Computed values

- ordered Ta$_{0.5}$Nb$_{0.5}$N (Cmc2$_1$, No. 36), (110) facet, thickness t = 12.3 Å: r2SCAN+SOC (remark: doubtful: it includes the strain energy of another functional's geometry) surface energy σ 3.11 J/m^2
- AlB2-type TiB$_2$ (P6/mmm, No. 191), (11$\bar{2}$0) facet, thickness t = 10.6 Å: PBE (remark: doubtful: it includes the strain energy of another functional's geometry) surface energy σ 4.06 J/m^2
- Al2PAs (R3m), (11-20) surface, 5.9 Å film: rev-vdW-DF2 (remark: doubtful: it includes the strain energy of another functional's geometry) surface energy σ 1.03 J/m^2
- intermetallic CoAgIr (Imm2, No. 44), (100) facet, thickness t = 6.7 Å: PET-OMat-S (machine-learned potential) surface energy σ 1.90 J/m^2
- Co3Au (Pm-3m), (111) surface, 8.4 Å film: MACE-MPA-0 (machine-learned potential) surface energy σ 1.43 J/m^2
- intermetallic V$_2$MnCo (P4/mmm, No. 123), (110) facet, thickness t = 4.0 Å: vdW-DF-cx surface energy σ 3.02 J/m^2
- ordered Hf$_{0.5}$Ti$_{0.5}$O$_2$ (C2/m, No. 12), (001) facet, thickness t = 19.6 Å: PET-MAD-S 1.6 (machine-learned potential) surface energy σ 0.65 J/m^2
- α-cristobalite SiO2 (P43212), (001) surface, 8.8 Å film: PBE (remark: doubtful: it includes the strain energy of another functional's geometry) surface energy σ 1.90 J/m^2; vs experimental value: SiO2 (phase not stated): mean surface energy 0.287 J/m² (surface free energy in vacuo)
- CaAg (Cmcm), (001) surface, 11.7 Å film: r2SCAN+rVV10 (remark: doubtful: it includes the strain energy of another functional's geometry) surface energy σ 0.85 J/m^2
- alpha-quartz GeO$_2$ (P3$_1$21, No. 152), (0001) facet, thickness t = 7.7 Å: PBE surface energy σ 0.78 J/m^2
- TaSiC$_2$ (P3m1, No. 156), (11$\bar{2}$0) facet, thickness t = 8.0 Å: PBEsol surface energy σ 2.22 J/m^2
- LuInO3 (C2/m), (100) surface, 5.8 Å film: MACE-MPA-0 (machine-learned potential) surface energy σ 0.84 J/m^2
- beta-SbO$_2$ (C2/c, No. 15), (001) facet, thickness t = 9.1 Å: SevenNet-0 (machine-learned potential) surface energy σ 1.21 J/m^2
- MoAg (P21/m), (010) surface, 6.1 Å film: EAM (force field) (remark: doubtful) surface energy σ 1.54 J/m^2
- tungsten molybdenum silicide (W$_2$MoSi$_6$) (C222, No. 21), (001) facet, thickness t = 19.8 Å: PBE (remark: doubtful: it includes the strain energy of another functional's geometry) surface energy σ 1.98 J/m^2
- L12 AuCu$_3$ (Pm$\bar{3}$m, No. 221), (111) facet, thickness t = 10.9 Å: EAM (force field) surface energy σ 1.32 J/m^2
- gamma′-Cu$_3$Al, (100) facet, thickness t = 6.4 Å: LDA (remark: doubtful: it includes the strain energy of another functional's geometry) surface energy σ 1.74 J/m^2
- strontium magnesium hydride (Sr$_2$MgH$_6$) (P$\bar{3}$m1, No. 164), (10$\bar{1}$0) facet, thickness t = 4.7 Å: PBEsol surface energy σ 0.80 J/m^2
- rock-salt CsF (Fm$\bar{3}$m, No. 225), (110) facet, thickness t = 8.5 Å: RPBE (remark: doubtful: it includes the strain energy of another functional's geometry) surface energy σ 0.14 J/m^2
- ordered Mg$_{0.5}$Zn$_{0.5}$O (P3m1, No. 156), (11$\bar{2}$0) facet, thickness t = 6.5 Å: PBE (remark: doubtful: it includes the strain energy of another functional's geometry) surface energy σ 1.33 J/m^2
- WC-type CrC, (11$\bar{2}$0) facet, thickness t = 8.0 Å: PW91 (remark: doubtful: it includes the strain energy of another functional's geometry) surface energy σ 3.49 J/m^2
- LiBC$_5$ (Amm2, No. 38), (010) facet, thickness t = 11.5 Å: RPBE (remark: doubtful: it includes the strain energy of another functional's geometry) surface energy σ 2.99 J/m^2
- Ga2AlNP2 (Imm2), (100) surface, 7.3 Å film: PBE surface energy σ 0.76 J/m^2
- K2PtH4 (I4/mmm), (100) surface, 8.5 Å film: PET-OMat-S (machine-learned potential) surface energy σ 0.23 J/m^2
- intermetallic AuCuSnBi (P3m1, No. 156), (11$\bar{2}$0) facet, thickness t = 4.4 Å: PBEsol surface energy σ 0.62 J/m^2
- GaAlAsSb (R3m, No. 160), (11$\bar{2}$0) facet, thickness t = 6.4 Å: AM05 (remark: doubtful: it includes the strain energy of another functional's geometry) surface energy σ 0.59 J/m^2
- GaAlB2N4 (Cm), (010) surface, 7.1 Å film: PBE+D3(BJ) (remark: doubtful: it includes the strain energy of another functional's geometry) surface energy σ 1.59 J/m^2
- intermetallic Cr$_2$In (I4/mmm, No. 139), (110) facet, thickness t = 6.4 Å: r2SCAN+rVV10 (remark: doubtful: it includes the strain energy of another functional's geometry) surface energy σ 1.90 J/m^2
- yttrium silver telluride (YAgTe$_2$) (P$\bar{4}$2$_1$m, No. 113), (100) facet, thickness t = 6.9 Å: PBEsol surface energy σ 0.41 J/m^2
- WC-type TaC, (11$\bar{2}$0) facet, thickness t = 9.1 Å: PBE (remark: doubtful: it includes the strain energy of another functional's geometry) surface energy σ 2.62 J/m^2; vs experimental value: TaC (phase not stated): mean surface energy 1.29 J/m² (1373 K)
- Hg2SSe (P3m1), (11-20) surface, 8.7 Å film: PBE surface energy σ 0.11 J/m^2
- molybdenum nitride (MoN) (P6$_3$/mmc, No. 194), (11$\bar{2}$0) facet, thickness t = 7.1 Å: MACE-MPA-0 (machine-learned potential) surface energy σ 2.03 J/m^2